First-principles data

When the reaction [C4H10N]H* + HfCp(NMe2)3 → [C4H10N]Hf(C5H5)(NMe2)2* + HNMe2 (HfCp(NMe2)3 = (cyclopentadienyl)tris(dimethylamido)hafnium) at a full inhibitor layer of butylamine (bound by BuNH2 → C4H11N*; 1.7 per nm²), less one molecule per cell, on a-Si3N4 surface bearing 4.3 NH2 groups and 4.3 NH groups per nm² (1.16 nm² surface unit cell) is calculated with r2SCAN+rVV10 (remark: not checked against measurements; its edge-sharing tetrahedra may be unusually reactive; one patch of a glass that a learned potential made; the slab has a lower form), the saddle-point energy relative to the isolated reactants is -0.51 eV, the energy barrier with respect to the adsorbed state is 0.66 eV, the reaction energy to the adsorbed products, relative to the separated reactants is -0.82 eV and the reaction energy between isolated reactants and isolated products is -0.83 eV. We ran r2SCAN+rVV10 on a polar o-phase (Pca21) Hf0.5Zr0.5O2 (100) film with 6 layers of metal ions and vacuum on both sides (polar direction c, Hf/Zr/Hf/Zr plane sequence, each surface loses 1 O per 26 Å² cell and gains 2 F per O lost) (remark: not checked against measurements) and found that its interlayer spacing between cation layers 1 and 2 (numbered from the positively polarized surface) is 2.635 Å, its interlayer spacing between cation layers 2 and 3 (numbered from the positively polarized surface) is 2.631 Å, its interlayer spacing between cation layers 3 and 4 (numbered from the positively polarized surface) is 2.629 Å, its interlayer spacing between cation layers 4 and 5 (numbered from the positively polarized surface) is 2.632 Å and its interlayer spacing between cation layers 5 and 6 (numbered from the positively polarized surface) is 2.634 Å. We ran HSE06 on r2SCAN geometries on a Ga atom (bonded to 5 O; 2.58 Å from the defect) at interstitial H (charge +1; as a hydroxyl; nearest metals Ga at 2.6 Å, Zn at 2.6 Å, Ga at 2.6 Å, Ga at 2.9 Å and Ga at 3.3 Å) in amorphous multicomponent oxide with In, Ga and Zn cations in a mole ratio of 2:3:1 (remark: such values missed their lab check; a learned potential made the glass; the sign means little, as η is near 1) and found that its quadrupole interaction constant C_Q of the ⁷¹Ga nucleus is -19.4 MHz. When the gas-phase dissociation MoCl2(OEt) → MoCl2 + OEt is calculated with B2GP-PLYP-D3(BJ)//ωB97X-D3(BJ) (remark: not checked against measurements; a structure keeps a stray imaginary mode), the bond dissociation energy (BDE) at 0 K is 4.01 eV. When gaseous Ta(O)Me2 (name: dimethyloxotantalum) is calculated with ωB97X-D3(BJ), the tantalum–oxygen distance is 1.708 Å, the distance between the central Ta atom and a coordinating C atom is 2.154 Å, the C–Ta–C angle is 118 degrees and the bond angle ∠(C–Ta–O) is 110 degrees. We ran RPBE ΔSCF on r2SCAN+rVV10 geometries on a W atom (bonded to O and 4 Cl, and to 2 Ru of the surface) of intact adsorbed WOCl4 on clean RuAl(110) slab (coverage = 1.00/nm2) (remark: not checked against measurements; at best metastable, as a reacted form is lower; less sure for a transition metal in a compound) and found that its shift in tungsten 4f7/2 binding energy, after addition of the substrate's work function before adsorption, from that of tungsten bonded to O and 4 Cl in WOCl4 vapour is -5.03 eV. When wurtzite Al0.67Sc0.33N with In on 8.33% of the cation sites (stress-free, one quasi-random Al28Sc16In4N48 cell) is calculated with r2SCAN+rVV10, the average volume per cation is 23.81 Å^3, the c/a ratio is 1.540 and the mean dimensionless internal parameter, u is 0.3931. We ran B2GP-PLYP-D3(BJ)//ωB97X-D3(BJ) on the gas-phase dissociative electron attachment e⁻ + AsCl2(OEt) → AsCl(OEt) + Cl⁻ (remark: not checked against measurements) and found that its E_th (thermochemical, 0 K) is -0.15 eV.